DFT results

## MoSi2 [I4/mmm], free-standing 1.13 nm thick (110) film, 5 atomic layers, with 5.6 F atoms/nm² adsorbed in an ordered layer on the top face, 300 K, current along [1-1-1]
RPBE on rescaled r²SCAN geometries results
remark: not checked against measurements
ballistic conductance divided by width (G_b/W): 4.14 G₀/nm
conductance per unit cross-section in the ballistic limit: 0.281 ×10¹⁵ S/m²
per-area ballistic conductance ratio (G/A)/(G/A)_bulk: 1.93
σ/σ_bulk (same constant τ): 1.15
ballistic conductance normalized to the clean-film value in the same crystallographic direction: 0.862

## cubic Rh (metallic rhodium) [#225], substrate-free layer, 0.19 nm thick, parallel to the (100) plane, 1 atomic layer, 300 K, current along [011]
RPBE on rescaled r²SCAN geometries results
remark: not checked against measurements
ballistic conductance divided by width (G_b/W): 6.35 G₀/nm
conductance per unit cross-section in the ballistic limit: 2.56 ×10¹⁵ S/m²
per-area ballistic conductance ratio (G/A)/(G/A)_bulk: 1.13
σ/σ_bulk (same constant τ): 1.14
majority-spin fraction of the ballistic conductance: 33 %

## cubic Mo (molybdenum) [#229], substrate-free layer, 0.73 nm thick, parallel to the (111) plane, 8 atomic layers, with 5.8 N atoms/nm² adsorbed in an ordered layer on the top face, 300 K, current along [1-21]
DFT (r2SCAN) results
remark: not checked against measurements
G_ball/W (ΔE_F = -0.2 eV): 6.61 G₀/nm
G_ball/W (ΔE_F = -0.1 eV): 5.77 G₀/nm
G_ball/W (ΔE_F = +0.1 eV): 3.79 G₀/nm
G_ball/W (ΔE_F = +0.2 eV): 5.16 G₀/nm

## hexagonal Ru (ruthenium metal) [#194], substrate-free layer, 1.07 nm thick, parallel to the (0001) plane, 5 atomic layers, with 7.9 O atoms/nm² adsorbed in an ordered layer on the top face, 300 K, current along [11-20]
DFT (r2SCAN) results
remark: not checked against measurements
ballistic conductance divided by width (G_b/W): 16.9 G₀/nm
conductance per unit cross-section in the ballistic limit: 1.23 ×10¹⁵ S/m²
per-area ballistic conductance ratio (G/A)/(G/A)_bulk: 0.843
σ/σ_bulk (same constant τ): 0.580
ballistic conductance normalized to the clean-film value in the same crystallographic direction: 0.696